Calculated properties

* FeNi2Zn (Pmmm): r²SCAN net magnetic moment 1.01 μB per atom
* Au1 Fe2 Rh1 (#47): r²SCAN net magnetic moment 1.79 μB per atom
* Mn1 Ni1 Zn2 (#139): r²SCAN net magnetic moment 1.00 μB per atom
* Cd2 Fe1 Ge1 O4 (#1): r2SCAN+U net magnetic moment 0.00 μB per atom
* Li3Mn4PaO12 (Im-3): r2SCAN+U net magnetic moment 0.60 μB per atom
* KEuHgSe3 (Cmcm): r2SCAN+rVV10 net magnetic moment 0.00 μB per atom
* Rb2TcBr4F2 (C2/m): r2SCAN+rVV10 net magnetic moment 0.00 μB per atom
* Ga2 Sn2 Ti5 (#14): r²SCAN net magnetic moment 0.20 μB per atom
* Ca5Mg4In4 (I4/m): r²SCAN net magnetic moment 0.02 μB per atom
* Sc2CoPt9 (P4/mmm): r²SCAN net magnetic moment 0.00 μB per atom
* Fe5Co3 (P2/m): r²SCAN net magnetic moment 2.43 μB per atom
* Mn6 Rh1 Ru1 (#123): r²SCAN net magnetic moment 1.04 μB per atom
* Al5 Ni2 Ti2 V1 (#127): r²SCAN net magnetic moment 0.00 μB per atom
* Fe3 Si4 Ti2 (#64): r²SCAN net magnetic moment 0.43 μB per atom
* spinel ZnFeCrO₄ (#74): r2SCAN+U net magnetic moment 0.29 μB per atom
* Ba4 P2 Sb1 (#122): r2SCAN+rVV10 net magnetic moment 0.08 μB per atom
* Cr3Mn (Immm): r²SCAN net magnetic moment 0.00 μB per atom
* Ba1 Gd1 O3 (#167): r²SCAN net magnetic moment 1.20 μB per atom
* Br9 Cu1 Tl3 (#9): r2SCAN+U+rVV10 net magnetic moment 0.08 μB per atom
* AgPdSnS4 (Imma): r²SCAN net magnetic moment 0.00 μB per atom
* Ruddlesden–Popper Sr₃Ir₂O₇ (#139): r²SCAN net magnetic moment 0.00 μB per atom
* Cl6 K1 Na2 Ti1 (#1): r2SCAN+U+rVV10 net magnetic moment 0.10 μB per atom
* K2Pu3O8(TeO3)2 (P-1): r2SCAN+U net magnetic moment 0.29 μB per atom
* Y4PSe2 (R-3m): r2SCAN+rVV10 net magnetic moment 0.00 μB per atom
* Na1 O12 Pu3 Rb2 (#166): r²SCAN net magnetic moment 0.06 μB per atom
* Sr3MgOs2O9 (P-3m1): r²SCAN net magnetic moment 0.00 μB per atom
* RbMnPaN3 (P21/m): r²SCAN net magnetic moment 0.00 μB per atom
* Ba3PdI2 (Immm): r2SCAN+rVV10 net magnetic moment 0.00 μB per atom
* InVF6 (R-3): r2SCAN+U net magnetic moment 0.25 μB per atom
* In2 Ir1 La6 (#189): r²SCAN net magnetic moment 0.09 μB per atom
* Mn2 Pa1 S6 Tl3 (#12): r²SCAN net magnetic moment 0.00 μB per atom
* Cl4 Li1 U1 (#88): r2SCAN+U net magnetic moment 0.50 μB per atom